Computed values

compound	space group	case	theory	mean distance from Se to its 6 nearest neighbours [Å]	mean distance from S to its 6 nearest neighbours [Å]
Ti2SeS	P21/c	2 + 2 superlattice	PBEsol	2.583	2.482